First-principles data

compound & symmetry & functional & result \\
\hline
orthorhombic CaCrH$_5$ & Pnma & r²SCAN shifted to the HSE06 gap & refractive index n$_a$ at 589 nm 2.60; refractive index along the b axis at 589 nm 2.84; refractive index for 589 nm light polarised parallel to the c-axis 2.79 \\
orthorhombic RbCeAuSe$_3$ & Cmcm & r²SCAN+rVV10 shifted to the HSE06 gap & refractive index n$_a$ at 589 nm 3.36; refractive index along the b axis at 589 nm 2.79; refractive index for 589 nm light polarised parallel to the c-axis 4.14 \\
SbPO2F6 & P-1 & r²SCAN+rVV10 shifted to the HSE06 gap & index of refraction at 589 nm for light polarized 38° from the c-axis 1.47; index of refraction at 589 nm for light polarized 55° from the c-axis 1.48; n (λ = 589 nm, E at 31° to b) 1.49 \\
NaRaPO4 & P3m1 & r²SCAN shifted to the HSE06 gap & index of refraction at 589 nm for light polarized perpendicular to the c-axis 1.67; refractive index for 589 nm light polarised parallel to the c-axis 1.69 \\
AmMo(PO4)2 & C2/m & r²SCAN+U shifted to the HSE06 gap & n (λ = 589 nm, E at 39° to b) 1.79; index of refraction at 589 nm for light polarized 41° from the c-axis 1.88; index of refraction at 589 nm for light polarized 49° from the c-axis 2.21 \\
monoclinic CuSbS$_2$ & C2/c & r²SCAN shifted to the HSE06 gap & refractive index for 589 nm light polarised at an angle of 21° to the a-axis 3.63; refractive index along the b axis at 589 nm 3.68; index of refraction at 589 nm for light polarized 33° from the c-axis 4.91 \\
LiMnIn2Br5 & Cmc21 & r²SCAN+U+rVV10 shifted to the HSE06 gap & refractive index n$_a$ at 589 nm 2.40; refractive index along the b axis at 589 nm 2.32; refractive index for 589 nm light polarised parallel to the c-axis 2.30 \\
triclinic RbHIF$_7$ & P$\bar{1}$ & r²SCAN shifted to the HSE06 gap & index of refraction at 589 nm for light polarized 57° from the c-axis 1.53; refractive index for 589 nm light polarised at an angle of 35° to the a-axis 1.57; n (λ = 589 nm, E at 20° to b) 1.61 \\
trigonal Cd$_2$MnBr$_6$ & P$\bar{3}$1m & r²SCAN+U+rVV10 shifted to the HSE06 gap & index of refraction at 589 nm for light polarized perpendicular to the c-axis 2.05; refractive index for 589 nm light polarised parallel to the c-axis 2.01 \\
tetragonal Ag$_2$MgGeTe$_4$ & I$\bar{4}$2m & r²SCAN+rVV10 shifted to the HSE06 gap & index of refraction at 589 nm for light polarized perpendicular to the c-axis 2.71; refractive index for 589 nm light polarised parallel to the c-axis 3.16 \\
monoclinic Cu$_2$MnSnSe$_3$S & Cm & r²SCAN shifted to the HSE06 gap & refractive index for 589 nm light polarised at an angle of 21° to the a-axis 3.01; n (λ = 589 nm, E at 10° to b) 3.09; index of refraction at 589 nm for light polarized 54° from the c-axis 3.46 \\
triclinic C$_{15}$H$_9$BrN$_2$O$_3$S & P$\bar{1}$ & r²SCAN+rVV10 shifted to the HSE06 gap & n (λ = 589 nm, E at 43° to b) 1.83; refractive index for 589 nm light polarised at an angle of 36° to the a-axis 2.02; index of refraction at 589 nm for light polarized 30° from the c-axis 2.27 \\
BaMgIrO6 & P312 & r²SCAN shifted to the HSE06 gap & index of refraction at 589 nm for light polarized perpendicular to the c-axis 1.94; refractive index for 589 nm light polarised parallel to the c-axis 2.01 \\
TcI4 & P2/c & r²SCAN+rVV10 shifted to the HSE06 gap & refractive index along the b axis at 589 nm 3.07; index of refraction at 589 nm for light polarized 28° from the c-axis 3.04; refractive index for 589 nm light polarised at an angle of 46° to the a-axis 3.98 \\
tetragonal MgHfNi$_2$Bi$_2$ & I$\bar{4}$2d & r²SCAN shifted to the HSE06 gap & index of refraction at 589 nm for light polarized perpendicular to the c-axis 4.37; refractive index for 589 nm light polarised parallel to the c-axis 4.14 \\
orthorhombic CeTh$_2$N$_4$ & Pbam & r²SCAN shifted to the HSE06 gap & refractive index n$_a$ at 589 nm 3.21; refractive index along the b axis at 589 nm 3.09; refractive index for 589 nm light polarised parallel to the c-axis 3.10 \\
orthorhombic C$_8$H$_{20}$BNaO$_4$ & P2$_1$2$_1$2 & r²SCAN+rVV10 shifted to the HSE06 gap & refractive index n$_a$ at 589 nm 1.48; refractive index along the b axis at 589 nm 1.48; refractive index for 589 nm light polarised parallel to the c-axis 1.47 \\
rhombohedral LiNbCl$_6$ & R$\bar{3}$ & r²SCAN+rVV10 shifted to the HSE06 gap & index of refraction at 589 nm for light polarized perpendicular to the c-axis 2.31; refractive index for 589 nm light polarised parallel to the c-axis 2.35 \\
CH4O7P2Pu & P-1 & r²SCAN+rVV10 shifted to the HSE06 gap & n (λ = 589 nm, E at 47° to b) 1.76; index of refraction at 589 nm for light polarized 10° from the c-axis 1.80; refractive index for 589 nm light polarised at an angle of 40° to the a-axis 1.84 \\
triclinic PdAlF$_6$ & P$\bar{1}$ & r²SCAN shifted to the HSE06 gap & n (λ = 589 nm, E at 58° to b) 1.63; n (λ = 589 nm, E at 35° to b) 1.74; index of refraction at 589 nm for light polarized 45° from the c-axis 1.77 \\
trigonal Rb$_2$PrGdO$_4$ & P$\bar{3}$m1 & r²SCAN shifted to the HSE06 gap & index of refraction at 589 nm for light polarized perpendicular to the c-axis 1.92; refractive index for 589 nm light polarised parallel to the c-axis 1.84 \\
orthorhombic Pr$_3$NbO$_7$ & Cmcm & r²SCAN shifted to the HSE06 gap & refractive index n$_a$ at 589 nm 2.17; refractive index along the b axis at 589 nm 2.15; refractive index for 589 nm light polarised parallel to the c-axis 2.13 \\
C26H24Br2CuN4O8 & P-1 & r²SCAN+rVV10 shifted to the HSE06 gap & n (λ = 589 nm, E at 34° to b) 1.63; index of refraction at 589 nm for light polarized 38° from the c-axis 1.71; refractive index for 589 nm light polarised at an angle of 31° to the a-axis 1.91 \\
CePtCl6 & C2/m & r²SCAN shifted to the HSE06 gap with spin–orbit coupling & refractive index along the b axis at 589 nm 2.05; refractive index for 589 nm light polarised parallel to the c-axis 2.58; refractive index at 589 nm normal to the bc plane 3.47 \\
monoclinic Ag$_4$BiF$_7$ & C2/m & r²SCAN+rVV10 shifted to the HSE06 gap & index of refraction at 589 nm for light polarized 23° from the c-axis 1.89; refractive index along the b axis at 589 nm 1.90; refractive index for 589 nm light polarised at an angle of 14° to the a-axis 1.97 \\
KVCl4 & I41/amd & r²SCAN+U+rVV10 shifted to the HSE06 gap & index of refraction at 589 nm for light polarized perpendicular to the c-axis 1.65; refractive index for 589 nm light polarised parallel to the c-axis 1.69 \\
AgCuHgGeS4 & I-4 & r²SCAN shifted to the HSE06 gap & index of refraction at 589 nm for light polarized perpendicular to the c-axis 3.06; refractive index for 589 nm light polarised parallel to the c-axis 3.07 \\
monoclinic Sr$_2$SiTe$_2$Se$_2$ & P2$_1$/m & r²SCAN+rVV10 shifted to the HSE06 gap & refractive index along the b axis at 589 nm 2.63; refractive index at 589 nm normal to the bc plane 2.68; refractive index for 589 nm light polarised parallel to the c-axis 2.88 \\
W3MoSe2S6 & P3m1 & r²SCAN+rVV10 shifted to the HSE06 gap & index of refraction at 589 nm for light polarized perpendicular to the c-axis 4.77; refractive index for 589 nm light polarised parallel to the c-axis 3.16 \\
SiTeI & C2/m & r²SCAN+rVV10 shifted to the HSE06 gap & refractive index for 589 nm light polarised parallel to the c-axis 2.55; refractive index along the b axis at 589 nm 3.01; refractive index at 589 nm normal to the bc plane 3.03 \\
monoclinic Rb$_2$GeCl$_4$F$_2$ & C2/m & r²SCAN+rVV10 shifted to the HSE06 gap & n(589 nm) nearly ⊥ bc 1.60; index of refraction at 589 nm for light polarized 7° from the c-axis 1.68; refractive index along the b axis at 589 nm 1.68 \\
monoclinic NaCoTiSe$_3$ & P2$_1$/m & r²SCAN shifted to the HSE06 gap & n (λ = 589 nm, E at 43° to b) 3.19; refractive index for 589 nm light polarised at an angle of 19° to the a-axis 3.00; index of refraction at 589 nm for light polarized 37° from the c-axis 3.44 \\